{"formula": "GdKOSe", "sg": "R3m, No. 160", "xc": "SevenNet-l3i5 (machine-learned potential)", "shear modulus (Hill average) [GPa]": 22.64, "Young's modulus (Hill average) [GPa]": 58.00, "elastic constant C11 [GPa]": 92.06, "elastic constant C12 [GPa]": 41.13, "elastic constant C13 [GPa]": 17.83, "elastic constant C33 [GPa]": 69.71}